First-principles data

crystal; symmetry; system; method; remark; result; expt.
Ni₃Co₈Fe; #162; -; DFT-r2SCAN; -; "average DOS within approximately ±0.4 eV of the Fermi level 0.779 states/eV per atom; near-EF spin polarization -65.72 %; maximum site-projected spin moment 2.845 μB"; -
ordered Mg₀.₅Zn₀.₅O; #26; N_O defect (next to 3 Mg and 1 Zn), 1 in every 16 substituted; DD-RSH-CAM; doubtful; calculated largest spacing between adjacent energy levels near the Fermi level 4.074 eV; Mg0.5Zn0.5O (alloy): band gap 4.5 eV (film)